Crystal & Theory & Shortest Al–Ti bond length between adsorbate and surface [Å] & Shortest aluminum-aluminum bond from adsorbate to surface [Å] & Al–C bond length in the adsorbate [Å] & C–H bond length in the adsorbate [Å] \\
\hline
adsorbed Al(CH₃) on Al-terminated Al₃Ti(110) & rev-vdW-DF2 & 2.57 & 2.90 & 1.97 & 1.10 \\